First-principles data

amorphous HfO2 film surface with an areal OH density of 6.7/nm², reaction Hf(NEtMe)4 → HfC12H32N4(H)* (in which the surface's O-H bond parts, with what it took from the surface in brackets; Hf(NEtMe)4 = tetrakis(ethylmethylamido)hafnium), 1.19 nm² surface unit cell
functional: r2SCAN+rVV10
remark: this method missed its lab check on barriers; one patch of a glass that a learned potential made
transition-state energy referenced to the reactants at infinite separation: -1.61 eV

bare (100) face of TiN, reaction [C6H5O3P]H* + Ru(EtCp)2 → [C6H5O3P]Ru(EtCp)* + EtCpH (Ru(EtCp)2 = bis(ethylcyclopentadienyl)ruthenium) at a full inhibitor layer of phenylphosphonic acid (bound by PhPO3H2 → PC6H6O3* + ½ H2; 4.5 per nm²), 1.78 nm² surface unit cell
functional: rev-vdW-DF2//r2SCAN+rVV10
remark: not checked against measurements; from a constrained structure, not a true saddle
transition-state energy referenced to the reactants at infinite separation: 6.65 eV

bare Ru(0001), reaction Al(iBu)3 → Al(iBu)2* + iBu* (Al(iBu)3 = triisobutylaluminium) at a full inhibitor layer of butanethiol (bound by BuSH → C4H9S* + ½ H2; 5.7 per nm²), 1.57 nm² cell
functional: r2SCAN+rVV10
remark: not checked against measurements; a surface atom is drawn up, over an unknown barrier; the top may be a constrained point on the way into the layer
transition-state energy referenced to the reactants at infinite separation: 7.01 eV

clean W(110) surface, reaction Mo(MeCp)(CO)2(NO) → Mo(MeCp)(CO)2(NO)* (between the inhibitors; Mo(MeCp)(CO)2(NO) = dicarbonyl(methylcyclopentadienyl)(nitrosyl)molybdenum) at a full inhibitor layer of butanethiol (bound by BuSH → C4H9S* + ½ H2; 6.1 per nm²), less one molecule per cell,, 1.48 nm² surface unit cell
functional: rev-vdW-DF2//r2SCAN+rVV10
remark: not checked against measurements; the reference layer relaxed to a lower form; the top may be a constrained point on the way into the layer
transition-state energy referenced to the reactants at infinite separation: 0.97 eV
ΔE‡ (from the adsorbed state): 1.52 eV